PBE0-D3(BJ)//ωB97X-D3(BJ) predicts that the post-reactive complex for SiH₂I₂ + In(CH₃)₃ → SiHI₂CH₃ + InH(CH₃)₂ (ligand exchange, gas phase) (S = 0) (remark: not checked against measurements) has an enthalpy change from the free reactants at 298 K of -66.0 kJ/mol.